{"compound": "Si2GeSn", "space_group": "P-4m2, #115", "system": "(110) plane strained biaxially by +1%", "method": "GGA-PBEsol", "strain energy Es [meV atom⁻¹]": 1.724, "half-trace of the in-plane stress tensor (compression negative) [GPa]": 1.195}
{"compound": "PbCu2O2", "space_group": "I41/amd, #141", "method": "GGA-PBE", "conduction-band effective mass [m₀]": 0.37}
{"compound": "Sr2InVO6", "space_group": "Fm-3m, #225", "system": "+1.5% shear, axes [110] and [001]", "method": "GGA-PBEsol", "remark": "doubtful", "conduction-band effective mass [m₀]": 2.08}
{"compound": "TiReS2Se2", "space_group": "Pm", "system": "+2% biaxial strain in the (001) plane, other dimensions held", "method": "DFT-LDA", "D(E) averaged from about 0.4 eV below to about 0.4 eV above EF [states/eV per atom]": 0.524}